First-principles data

PBE predicts that the Al2PSb(11-20) surface in P3m1, #156 (6.1 Å film) has an E_vac − E_CBM of 4.68 eV.